First-principles data

We ran PBE against the same mixture on C<sub>6</sub>CaY<sub>2</sub> (space group C2/m, #12) (compare: mixture) and found that its energy in PBE above the mixture of its competing phases is 86 meV per atom.
When InPd<sub>5</sub>Se (space group P4/mmm, #123) is calculated with DFT-PBEsol, the resistivity at 300 K of a square wire 8 nm wide is 38.0 μΩ cm.
We ran hybrid DFT (HSE06) on CsTaB2O6 (space group Cm) and found that its formation energy is -2.68 eV per atom.
When BiMg<sub>2</sub>O<sub>6</sub>P (space group Cmcm, #63) is calculated with hybrid DFT (HSE06), the static dielectric constant is 13.9.
When LiPd2Cu (space group P4/mmm) is calculated with DFT (r2SCAN), the energy above competing phases is -20 meV/atom and the states at Fermi level is 0.28 per eV per atom.
When BaCu<sub>4</sub>O<sub>4</sub>Sr (space group I-4m2, #119) is calculated with r2SCAN with independent particles and HSE06's gap, the electronic permittivity by independent particles is 4.98, the Abbe number is 11.7, the spread of the onset of absorption between polarisations is 0.23 eV, the limiting solar efficiency of a film 500 nm thick is 4.0 % and the absorption coefficient at 589 nm is 0.00 per μm.
When KRhTe<sub>2</sub> (space group P-3m1, #164) is calculated with r2SCAN+rVV10, the formation energy is -0.74 eV per atom.
When CaPbTe<sub>2</sub> (space group P4/mmm, #123) is calculated with r2SCAN, of the electrons alone, at long wavelengths, the birefringence is 0.140 and the refractive index is 3.666.
We ran r2SCAN+rVV10 on AgKO (space group Ibam, #72) and found that its formation energy is -0.84 eV per atom.
When cubic sodium thiophosphate is calculated with optB86b-vdW, the density is 2.27 g/cm³ and the energy above competing phases is -44 meV/atom. In experiments on Na3PS4 (I-43m), the density is 2.2 g/cm³ (cubic, approximate value).
When montroydite (mercuric oxide) (space group Pnma, #62) is calculated with DFT (r2SCAN), the electronic permittivity is 5.56.
We ran DFT (r2SCAN) on zirconium thallium carbide MAX phase and found that its density is 8.92 g/cm³, its energy above competing phases is -66 meV/atom and its states at Fermi level is 0.27 per eV per atom. When it is measured, the density is 9.17 g/cm³ (M2AX (211 MAX phase), theoretical density from lattice parameters).